Computed values

GGA-PBEsol run on Sr5CaZn6 (Cmmm), (0 1 0) face, d_slab = 8.0 Å finished: near-Fermi-level density of states (DOS, window half-width ≈ 0.2 eV) = 0.935 states/eV per atom
r²SCAN+SOC run on LaTi2Ga4 (I4/mmm), (1 0 0) face, d_slab = 6.8 Å finished: near-Fermi-level density of states (DOS, window half-width ≈ 0.2 eV) = 1.073 states/eV per atom